At the scalar-relativistic CCSD(T) level, an isolated neutral S–Sr atom pair (lowest state found, referenced to the free atoms) (remark: not checked against measurements) shows a pair potential V(r) at r = 0.5 Å of 1196.3 eV, a pair potential V(r) at r = 0.6 Å of 678.5 eV, a pair potential V(r) at r = 0.7 Å of 422.9 eV, a pair potential V(r) at r = 0.8 Å of 279.0 eV, a pair potential V(r) at r = 0.9 Å of 187.3 eV and a pair potential V(r) at r = 1 Å of 125.3 eV. According to HSE06+rVV10 on r2SCAN+rVV10 geometries, a single Ir adatom on suspended graphene containing a H-passivated divacancy, one H on each of its 4 edge atoms (remark: not checked against measurements; leaving the opening costs more; a lower state that displaces an atom of the sheet isn't counted) has an Eb for penetration through the sheet, from the most stable site of 1.74 eV. According to scalar-relativistic CCSD(T), an isolated neutral Au–Bi atom pair (lowest state found, referenced to the free atoms) (remark: not checked against measurements; lacks spin-orbit coupling, which matters here) has a pair potential V(r) at r = 1.2 Å of 173.7 eV, a pair potential V(r) at r = 1.3 Å of 113.3 eV, a pair potential V(r) at r = 1.4 Å of 73.07 eV, a pair potential V(r) at r = 1.5 Å of 46.52 eV, a pair potential V(r) at r = 1.6 Å of 29.20 eV and a pair potential V(r) at r = 1.8 Å of 10.45 eV. According to r²SCAN, a Ga atom (bonded to 4 O at 1.86 to 1.90 Å) in amorphous InGaZnO_x (In/Ga/Zn molar ratio 3/1/2) (defect-free, melt-quenched sample 5) (remark: such values missed their lab check; a learned potential made the glass) has a nuclear quadrupole coupling constant C_Q of ⁷¹Ga of 20.8 MHz and an EFG asymmetry parameter η of 0.31.